First-principles data

GGA-PBEsol gives Li2TaNbO6 [C2, No. 5] (ε_biax = -1% in the (100) plane) a cell volume per atom of 11.7 Å^3/atom.
PBE+D3(BJ) predicts that MoReSSe3 [P3m1] (at 1 GPa) has a cell volume per atom of 18.5 Å^3/atom.
GFN1-xTB (tight binding) gives Si4C3Ge [P3m1, No. 156] a cell volume per atom of 14.3 Å^3/atom.
GGA-PBE predicts that Sc4InN5 [Immm, No. 71] (ε_biax = -0.8% in the (010) plane) has a cell volume per atom of 11.7 Å^3/atom.